{"formula": "NiInO3", "sg": "P63/mmc", "case": "double counting: following, bands: r2scan, kelvin: 600", "xc": "r2SCAN+DMFT at 600 K", "remark": "with mostly assumed scattering", "paramagnet's electronic thermal conductivity at 600 K by DMFT [W/(m K)]": 5.7}
{"formula": "CoN", "sg": "F-43m", "xc": "r2SCAN+DMFT at 600 K", "remark": "with mostly assumed scattering", "paramagnet's electronic thermal conductivity at 600 K by DMFT [W/(m K)]": 83.6}
{"formula": "CrPd2", "sg": "Immm", "case": "j: 0.2, double counting: fixed, bands: r2scan, kelvin: 600", "xc": "r2SCAN+DMFT at 600 K with J = 0.2 eV and a fixed double counting", "remark": "with mostly assumed scattering", "paramagnet's electronic thermal conductivity at 600 K by DMFT [W/(m K)]": 35.1}
{"formula": "ScCoSn", "sg": "P-62m", "case": "double counting: fixed, bands: r2scan, kelvin: 600", "xc": "r2SCAN+DMFT at 600 K with a fixed double counting", "remark": "with mostly assumed scattering", "paramagnet's electronic thermal conductivity at 600 K by DMFT [W/(m K)]": 18.0}
{"formula": "DyMnB4", "sg": "Pbam", "case": "double counting: fixed, bands: r2scan, kelvin: 600", "xc": "r2SCAN+DMFT at 600 K with a fixed double counting", "remark": "with mostly assumed scattering", "paramagnet's electronic thermal conductivity at 600 K by DMFT [W/(m K)]": 6.9}
{"formula": "FeNi8", "sg": "I4/mmm", "case": "j: 0.2, double counting: fixed, bands: r2scan, kelvin: 600", "xc": "r2SCAN+DMFT at 600 K with J = 0.2 eV and a fixed double counting", "remark": "with mostly assumed scattering", "paramagnet's electronic thermal conductivity at 600 K by DMFT [W/(m K)]": 48.6}
{"formula": "MnNi2Al3", "sg": "Cmmm", "xc": "r2SCAN+DMFT at 600 K with a fixed double counting", "remark": "with mostly assumed scattering", "paramagnet's electronic thermal conductivity at 600 K by DMFT [W/(m K)]": 21.6}
{"formula": "MnFeSi4", "sg": "P4/mmm", "xc": "r2SCAN+DMFT at 600 K with a fixed double counting", "remark": "with mostly assumed scattering", "paramagnet's electronic thermal conductivity at 600 K by DMFT [W/(m K)]": 11.7}
{"formula": "Ru3V2O10", "sg": "P42/mnm", "case": "double counting: fixed, bands: r2scan, kelvin: 600", "xc": "r2SCAN+DMFT at 600 K with a fixed double counting", "remark": "with mostly assumed scattering", "paramagnet's electronic thermal conductivity at 600 K by DMFT [W/(m K)]": 6.9}
{"formula": "MoPt2-type CrNi2", "sg": "Immm", "case": "double counting: fixed, bands: r2scan, kelvin: 600", "xc": "r2SCAN+DMFT at 600 K with a fixed double counting", "remark": "with mostly assumed scattering", "paramagnet's electronic thermal conductivity at 600 K by DMFT [W/(m K)]": 36.9}
{"formula": "SrLaRh2O6", "sg": "Pmn21", "case": "double counting: following, bands: r2scan, kelvin: 600", "xc": "r2SCAN+DMFT at 600 K", "remark": "with mostly assumed scattering", "paramagnet's electronic thermal conductivity at 600 K by DMFT [W/(m K)]": 2.7}
{"formula": "Co2B", "sg": "I4/mcm", "case": "double counting: fixed, bands: r2scan, kelvin: 600", "xc": "r2SCAN+DMFT at 600 K with a fixed double counting", "remark": "with mostly assumed scattering", "paramagnet's electronic thermal conductivity at 600 K by DMFT [W/(m K)]": 28.7}